DFT results

reaction RuO(chd)* → Ru(chd)* + O* on Ru(10-15) precovered with 11.8 O per nm², 1.35 nm² cell, chd: 1,3-cyclohexadiene
functional: rev-vdW-DF2
remark: this method missed its lab check on clean surfaces' barriers; the layer rearranges into a higher form than its reference, and a lower one may exist; an adsorbed state may be short-lived; the search may have missed a lower arrangement of the layer
activation barrier from the adsorbed reactant: 0.10 eV

dissociation of adsorbed CH₃OH into adsorbed CH₃O and H on F-precovered Rh(111) (11.9 F atoms per nm²), 1.01 nm² of surface per periodic cell
functional: optB88-vdW//rev-vdW-DF2
remark: the same calculation in rev-vdW-DF2 missed its lab check on clean surfaces' barriers
activation barrier from the adsorbed reactant: 2.15 eV
reverse activation barrier from the separately adsorbed products: 0.68 eV
energy of the transition state relative to the gas-phase reactant: 0.64 eV
energy of the transition state less that on the clean surface, both relative to the gas: 0.49 eV

the reaction CHC(CF3)(O)O* → CHC(CF3)O* + O* on Ir(100)
functional: r2SCAN+rVV10//rev-vdW-DF2
remark: the same calculation in rev-vdW-DF2 missed its lab check; the barrier may be too low, as DFT didn't follow the whole path
activation barrier from the adsorbed reactant: 0.22 eV